{"compound": "amorphous InGaO_x (In/Ga = 1/2)", "system": "In atom (bonded to 5 O; 3.84 Å from the defect) at an O vacancy (charge 0; the missing O was bonded to 1 In and 2 Ga; nearest metals Ga at 1.4 Å, Ga at 2.0 Å, In at 2.1 Å, Ga at 3.4 Å and Ga at 3.4 Å)", "method": "DFT-r2SCAN", "remark": "such values missed their lab check, which had only other elements; a learned potential made the glass", "quadrupole coupling C_Q of ¹¹⁵In [MHz]": -305, "field-gradient asymmetry η": 0.57}
{"compound": "initially clean bixbyite In2O3(111) with 6.8 O atoms per nm² each replaced by 2 Cl", "system": "surface area of 1.78 nm² per cell", "method": "r²SCAN+rVV10", "remark": "a rebuilt layer, which a real surface needn't reach", "mean Bader charge (added Cl bonded to 3 In) [e]": -0.62, "mean Cl-In bond length (added Cl bonded to 3 In) [Å]": 2.700}
{"compound": "the aqueous oxidation of the Si-Si bond of Si(OSiH3)(SiH3)2-SiH3 (a cluster model of silicon under its native oxide) by HO2⁻", "system": "3 further explicit waters, etchant at 1 mol/L, multistep oxidation", "method": "PBE0-D3(BJ)/SMD//B3LYP-D4", "remark": "this method missed its lab check; rough, as its top isn't a saddle", "Gibbs energy barrier at 25 °C (largest rise from the reactants or any minimum reached first) [kJ/mol]": 27.0, "log10 of the Eyring rate per bond in s⁻¹ (25 °C, 1 mol/L of etchant)": 8.1}
{"compound": "Si(111) with one H bonded to every outermost Si atom", "system": "etch step (*Si)GeCl3 + Cl(g) → *Si• + GeCl4(g) (Cl• breaking the last Ge-Si back bond, from the Ge side), surface area of 1.15 nm² per cell", "method": "HSE06-D3(BJ)//r²SCAN+rVV10 with a CCSD(T) cluster correction", "remark": "not checked against measurements; its electronic state is in doubt", "desorption energy of the gaseous product [eV]": 0.44}
{"compound": "cubic perovskite SrNbO3", "system": "geometry optimized at the r²SCAN level", "method": "r²SCAN with spin–orbit coupling", "product ρλ of resistivity and mean free path (constant mean free path) [×10⁻¹⁶ Ω m²]": 14.9}
{"compound": "SiC", "space_group": "P63mc", "system": "4H polytype, in tension along [2-1-10], other stresses relaxed", "method": "DFT-r2SCAN", "transverse strain (perpendicular to the load and to [0001], at 30% tensile strain) [%]": -7.2, "transverse strain (perpendicular to the load and to [0001], at 32.5% tensile strain) [%]": -8.1, "transverse strain (perpendicular to the load and to [0001], at 35% tensile strain) [%]": -9.0, "transverse strain (perpendicular to the load and to [0001], at 37.5% tensile strain) [%]": -10.1}
{"compound": "an O vacancy in amorphous In-Ga-Zn oxide (In:Ga:Zn = 4:1:1)", "system": "174-atom sample no. 6", "method": "HISS + transition-state theory with r²SCAN prefactors", "remark": "a learned potential made the glass; not checked against measurements", "log10 of the defect's diffusivity in cm²/s (charge +2, at 100 °C)": -20.6, "log10 of the defect's diffusivity in cm²/s (charge +2, at 200 °C)": -16.2, "log10 of the defect's diffusivity in cm²/s (charge +2, at 300 °C)": -13.4, "log10 of the defect's diffusivity in cm²/s (charge +2, at 400 °C)": -11.5}
{"compound": "Cu(111) (clean surface)", "system": "reaction [C4H10N]* + HfCp(NMe2)3 → NMe2* + [C4H10N]Hf(C5H5)(NMe2)2 (HfCp(NMe2)3 = (cyclopentadienyl)tris(dimethylamido)hafnium) at a full inhibitor layer of butylamine (bound by BuNH2 → C4H10N* + ½ H2; 6.1 per nm²), less one molecule per cell,, in-plane cell area 1.48 nm², pressure of the gas 10 Pa", "method": "transition-state theory on optB88-vdW//r²SCAN+rVV10", "remark": "not checked against measurements; a higher saddle may lie on the way; an inhibitor lifts off the surface, over an unknown barrier; from a constrained structure, not a true saddle; includes a rearrangement of the surface; the top may be a constrained point on the way into the layer; with estimated vibrations", "log10 of the net rate per site in s⁻¹, ignoring competing reactions (150 °C)": -24.1, "log10 of the net rate per site in s⁻¹, ignoring competing reactions (250 °C)": -20.0, "log10 of the net rate per site in s⁻¹, ignoring competing reactions (350 °C)": -17.2}
{"compound": "2,2,6,6-tetramethyl-3,5-heptanedione (enol) adsorbed on amorphous SiO2 with 4.1 Si-CH3 per nm²", "system": "adsorbed as the whole molecule, 0.34 per square nanometre", "method": "r²SCAN+rVV10", "remark": "one small patch, and a learned potential made the glass; at best metastable, as a reacted form is lower in r2SCAN+rVV10", "shortest nonbonded distance from adsorbate H to surface C [Å]": 2.66}
{"compound": "formerly bare MgO(100) after exchanging 2.8 O per nm² for F at 2 F per O", "system": "surface area of 1.41 nm² per cell", "method": "r²SCAN+rVV10", "remark": "a rebuilt layer, which a real surface needn't reach", "number of broken back bonds in the cell": 1}
{"compound": "Mo(110) surface reaction step MoF6(s) + BH2(s) → MoF5(s) + BH2F(s), with (s) denoting an adsorbed surface species", "method": "harmonic transition-state theory on r²SCAN+rVV10//rev-vdW-DF2", "remark": "the same calculation in rev-vdW-DF2 missed its lab check on barriers; an adsorbed state has a lower form, perhaps behind a barrier; the path may rise further; a lower minimum lies just before the saddle; only an estimate, as no saddle converged; further bonds break past the saddle", "log10 of the forward rate constant in s⁻¹ (200 °C, per site at unit coverages)": 11.4, "log10 of the forward rate constant in s⁻¹ (300 °C, per site at unit coverages)": 11.6, "log10 of the forward rate constant in s⁻¹ (400 °C, per site at unit coverages)": 11.8}
{"compound": "an adlayer of atomic Ta on Al-terminated Al3Ta(110)", "system": "1.4 nm² cell", "method": "optB88-vdW//rev-vdW-DF2", "remark": "not checked against measurements; lies above a mixture of thinner and denser layers in rev-vdW-DF2", "mean formation energy per adsorbate (2.9 per nm², against Ta(s)) [eV]": 1.18, "mean formation energy per adsorbate (4.3 per nm², against Ta(s)) [eV]": 1.32, "mean formation energy per adsorbate (7.2 per nm², against Ta(s)) [eV]": 1.05, "mean formation energy per adsorbate (8.6 per nm², against Ta(s)) [eV]": 0.89, "mean formation energy per adsorbate (11.5 per nm², against Ta(s)) [eV]": 0.90, "mean formation energy per adsorbate (12.9 per nm², against Ta(s)) [eV]": 0.85}
{"compound": "clean TiN(100)", "system": "hexafluoroacetylacetone (enol) adsorbed, in-plane cell area 1.16 nm², pressure of the gas 10 Pa", "method": "transition-state theory on rev-vdW-DF2//r²SCAN+rVV10", "remark": "not checked against measurements", "log10 of the equilibrium fractional coverage by the intact molecule, ignoring reactions (250 °C)": 0.0}
{"compound": "(110) ZnF2", "system": "reaction Zn* + 2 F* + SiCl4(g) → Zn vacancy + ZnFCl(g) + SiFCl3(g) at a top Zn atom (originally bonded to 5 F), surface area of 1.65 nm² per cell", "method": "r²SCAN+rVV10", "remark": "this method missed its lab check on which materials etch", "overall reaction energy per atom removed [eV]": 2.82}
{"compound": "β-Si3N4(0001) with 6.0 NH2 and 6.0 NH per nm²", "system": "band of the N-H stretch of hydrogen-bonded NH2 bonded to Si (one mode per cell) at the reacting site after the step N-H* + Hf(NMe2)4 → N-Hf(NMe2)3* + HNMe2, 1.5 nm² cell", "method": "DFT-PBEsol", "remark": "the product may have lower forms", "mean length of the stretching bonds [Å]": 1.034}
{"compound": "free pair of neutral phosphorus and molybdenum atoms", "system": "pair energy minus the sum of the isolated-atom energies, lowest state found", "method": "scalar-relativistic PBE0", "remark": "not checked against measurements", "interaction energy (1.8 Å apart) [eV]": -1.233, "interaction energy (2 Å apart) [eV]": -2.773}
{"compound": "isolated slab with 10 metal-atom layers built from bulk P42/nmc ZrO2 in the (101) orientation", "system": "indices based on a 3.6 × 3.6 × 5.2 Å unit cell, bare surfaces", "method": "r²SCAN+rVV10", "remark": "not checked against measurements", "surface energy (mean of both faces) [J/m2]": 1.46, "energy relative to the bulk monoclinic (P21/c) phase [meV per cation]": 268.4, "energy of the crystal that it was cut from relative to the bulk monoclinic (P21/c) phase [meV per cation]": 60.9, "magnitude of the difference between its faces' vacuum levels [eV]": 0.00}
{"compound": "NiCl2 on Ni-terminated delta-Ni2Si(100) (axes b < a < c)", "method": "r²SCAN+rVV10//rev-vdW-DF2", "remark": "the same calculation in rev-vdW-DF2 missed its lab check on binding energies", "harmonic free energy of adsorption at 10 Pa (200 °C) [eV]": -2.39, "harmonic free energy of adsorption at 10 Pa (300 °C) [eV]": -2.12, "harmonic free energy of adsorption at 10 Pa (400 °C) [eV]": -1.86}
{"compound": "the gas-phase reaction HfCp2Cl2 + Si(O)(OSiH3)2 → Hf(OSiCl(OSiH3)2)Cp2Cl", "system": "second reactant: a molecular model of a silanone, which is an Si=O; surface modeled: silica", "method": "ωB97X-D3(BJ)", "Hf-Cl distance (broken bond, in the product) [Å]": 4.61, "Hf-Cl Mayer bond order (broken bond, in the product)": 0.00, "Hf-O distance (new bond in the product) [Å]": 1.99, "Hf-O Mayer bond order (new bond in the product)": 0.86, "Si-Cl distance (new bond in the product) [Å]": 2.05, "Si-Cl Mayer bond order (new bond in the product)": 1.19}
{"compound": "loss of one H atom from adsorbed SiHCl3 to the surface, forming SiCl3* and H*, on Si-terminated TiSi2 (C54) (111)", "method": "r²SCAN+rVV10//rev-vdW-DF2", "remark": "not checked against measurements; an adsorbed state has a lower form, perhaps behind a barrier; a pose with a barely broken bond is lower", "reaction energy (each species adsorbed separately) [eV]": -0.66}
{"compound": "amorphous phase of In-Ga-Zn-O with 1:4:1 cation stoichiometry", "system": "Ga atom (bonded to 4 O; 2.80 Å from the defect) at interstitial H (charge -1; as a hydroxyl; nearest metals Ga at 2.4 Å, Zn at 2.5 Å, Zn at 2.5 Å, Ga at 2.8 Å and In at 3.0 Å)", "method": "HSE06 on r²SCAN geometries", "remark": "such values missed their lab check; a learned potential made the glass; it may ionize in a larger cell; metals trap two of the electrons, and in HSE06 such forms are almost never as stable as charge +1", "quadrupole coupling C_Q of ⁷¹Ga [MHz]": 19.9}
{"compound": "BF3 precursor or reactant on an unpassivated β-Ga2O3(010) surface", "system": "adsorbed as the whole molecule, 0.73 per square nanometre", "method": "r²SCAN+rVV10", "remark": "the surface is metastable, as it has a lower form", "net Bader charge on the adsorbate [e]": 0.02, "vacuum level shift on adsorption [eV]": 0.28}
{"compound": "an isolated pair of neutral F and Ba atoms", "system": "lowest electronic state found, classical scattering by the repulsive part of the potential, by centre-of-mass energy", "method": "scalar-relativistic MP2", "remark": "not checked against measurements", "momentum-transfer cross section (at 100 eV) [Å²]": 3.23, "momentum-transfer cross section (at 300 eV) [Å²]": 2.03, "momentum-transfer cross section (at 1000 eV) [Å²]": 1.01, "momentum-transfer cross section (at 3000 eV) [Å²]": 0.466}
{"compound": "(N_O + F) near the a-SiO2/a-InGaZnO4 interface (model 2)", "system": "3.5 Å deep in a-InGaZnO4, measured from interface 1", "method": "HISS", "remark": "one site in one model; includes a wider rearrangement of the stack; an unsure charge correction; not checked against measurements", "binding energy (positive if bound) relative to a free F atom (Fermi level at the VBM of amorphous InGaZnO4) [eV]": 12.28, "binding energy (positive if bound) relative to a free F atom (Fermi level at mid-gap of amorphous InGaZnO4) [eV]": 6.75}